Computed values

crystal; symmetry; case; functional; remark; result
rutile SnO2; P42/mnm; interstitial O, charge 0, atom: Sn with 7 O at 2.01 to 2.20 Å, 2.2 Å from the defect; r2SCAN; -; "ground-state Bader charge of Sn 2.61 e; Δq_Bader(Sn) relative to the pristine bulk 0.03 e"
amorphous InGaZnO4 with 6.9 OH per nm²; -; "Sn atom (in C8H25N4Sn; bonded to 4 N, and to O of the surface) of reacted Sn(NMe2)4 (turned into C8H25N4Sn (with H from the slab, on Ga and O)), coverage 0.86 per nm²"; r²SCAN on r²SCAN+rVV10 geometries; "one small patch, and a learned potential made the glass; the surface is metastable, as it has a lower form; other products may be lower"; "Bader charge on Sn in the ground state 2.21 e; QTAIM charge of Sn in the presence of the core hole, including the hole's charge 2.40 e; adsorbate's uptake of Bader electrons in response to core ionisation (overstates the charge transfer) 0.20"
Ru; P63/mmc; Sn on Ru's site at the coherent twin boundary on (10-11); r2SCAN; -; "Bader charge of Sn on the tighter site in the fault plane 0.59 e; dNN(Sn), tighter site in the fault plane 2.621 angstrom; Bader charge of Sn far from the fault 0.63 e; nearest-neighbor distance of Sn far from the fault 2.716 angstrom; relaxation volume Ω_rel in the bulk-like region distant from the fault 6.0 Å3"